DFT results

Calculations on electrons in LaCuO2 (P63/mmc) with r²SCAN+SOC yield a 600 K Seebeck coefficient when doped to 1e+18 carriers per cubic centimeter of -709 μV/K, a 600 K Seebeck coefficient when doped to 1e+19 carriers per cubic centimeter of -510 μV/K, a 600 K Seebeck coefficient when doped to 1e+20 carriers per cubic centimeter of -315 μV/K and a 600 K Seebeck coefficient when doped to 1e+21 carriers per cubic centimeter of -136 μV/K. Calculations on electrons in BaCuSF (P4/nmm) with r²SCAN+SOC yield a 600 K Seebeck coefficient when doped to 1e+18 carriers per cubic centimeter of -515 μV/K, a 600 K Seebeck coefficient when doped to 1e+19 carriers per cubic centimeter of -318 μV/K and a 600 K Seebeck coefficient when doped to 1e+20 carriers per cubic centimeter of -138 μV/K. Calculations on electrons in In2MoO6 (P42/mnm) with r²SCAN+SOC yield a 600 K Seebeck coefficient when doped to 1e+18 carriers per cubic centimeter of -554 μV/K, a 600 K Seebeck coefficient when doped to 1e+19 carriers per cubic centimeter of -358 μV/K, a 600 K Seebeck coefficient when doped to 1e+20 carriers per cubic centimeter of -175 μV/K and a 600 K Seebeck coefficient when doped to 1e+21 carriers per cubic centimeter of -62 μV/K. Calculations on electrons in SmVO4 (samarium vanadate) (I41/a) with HSE06 yield a 600 K Seebeck coefficient when doped to 1e+18 carriers per cubic centimeter of -809 μV/K, a 600 K Seebeck coefficient when doped to 1e+19 carriers per cubic centimeter of -611 μV/K, a 600 K Seebeck coefficient when doped to 1e+20 carriers per cubic centimeter of -413 μV/K and a 600 K Seebeck coefficient when doped to 1e+21 carriers per cubic centimeter of -222 μV/K.